Computed values

## BaIrGe3 [I4mm]
vdW-DF-C09 results
formation energy: -0.60 eV per atom

## ScHfCu2 [I4/mmm]
PBEsol results
formation energy: -0.16 eV per atom

## NaLi2S9 [Imm2, orthorhombic]
PBEsol+D3(BJ) results
remark: doubtful: it includes the strain energy of another functional's geometry
formation energy: -0.59 eV per atom

## TiV5C3 [R3, rhombohedral]
LDA results
remark: doubtful: it includes the strain energy of another functional's geometry
formation energy: -0.52 eV per atom